[GGA-PBE] Ge₂Pb₅C (Pm): first-shell ⟨d⟩ at the Pb site = 3.008 Å
[GGA-PBE] Pb3C2Ge (P21): first-shell ⟨d⟩ at the Pb site = 2.361 Å
[GGA-PBEsol] Pb₃CGe₂ (Cm): first-shell ⟨d⟩ at the Pb site = 2.520 Å
[LDA] Pb3Ge8C (Pm): first-shell ⟨d⟩ at the Pb site = 2.758 Å